{"formula": "bare Mo(110)", "case": "Mo(CO)6 adsorbed on a full inhibitor layer of acetylacetone (enol) (bound by Hacac → C5H7O2* + ½ H2; 3.3 per nm²), less one molecule per cell,, 1.54 nm² cell", "xc": "transition-state theory on r2SCAN+rVV10", "remark": "not checked against measurements; with estimated vibrations", "activation energy for molecular desorption from the Arrhenius equation at 250 °C [eV]": 0.41, "log10 of the pre-exponential for desorption of the adsorbed molecule without reaction, in s⁻¹, at 250 °C": 16.4, "log10 of the molecular desorption rate constant in s⁻¹ at 150 °C": 11.5, "log10 of the molecular desorption rate constant in s⁻¹ at 250 °C": 12.5, "log10 of the molecular desorption rate constant in s⁻¹ at 350 °C": 13.1}
{"formula": "gallium-doped wurtzite Al₀.₆₇Sc₀.₃₃N (8.33% of cation sites)", "case": "fully relaxed Al₂₈Sc₁₆Ga₄N₄₈ supercell, one special quasi-random structure", "xc": "LDA", "longitudinal bulk acoustic wave velocity along the c axis, open circuit [km s⁻¹]": 8.27}